DFT results

Q: What does the RPA on a reaction (on r²SCAN's orbitals) give for Hg3BeS4 (space group I-42m)?
A: The RPA reaction energy for release of solid S is 0.35 eV per S atom.

Q: What does the RPA on a reaction (on r²SCAN's orbitals) give for LaPS (space group Pnma)?
A: The RPA reaction energy for release of solid S is 2.06 eV per S atom.

Q: What does the RPA on a reaction (on r²SCAN's orbitals) give for CuGaHg2S4 (space group I-42m)?
A: The RPA reaction energy for release of solid S is 0.31 eV per S atom.

Task: estimate the the RPA on a reaction (on r²SCAN's orbitals) result for AgAlHg2S4 (space group I-42m).
Answer: RPA reaction energy for release of solid S 0.38 eV per S atom